Simulation summary

| Formula | Case | Theory | Remark | Rh 3d5/2 XPS peak position on a Fermi-referenced binding-energy scale calibrated with one measured line [eV] | Binding energy offset of the rhodium 3d5/2 photoemission peak from the substrate's own peak [eV] | Initial-state term of ΔE_B(Rh 3d5/2) relative to the substrate line [eV] | Core-hole screening contribution to the Rh 3d5/2 BE shift relative to the substrate signal [eV] |
|---|---|---|---|---|---|---|---|
| clean (111) surface of rhodium | surface Rh atom (bonded to 9 Rh, and to N of the adsorbate; 0.3 Å above the adsorbate-free surface's top heavy atom; one of 3 alike) beside intact adsorbed ZrCp(NMe2)3, coverage 1.01 × 10¹⁴ cm⁻² | r2SCAN ΔSCF on r2SCAN+rVV10 geometries | its lab check passed, but had no case like this | 307.20 | -0.02 | -0.22 | 0.20 |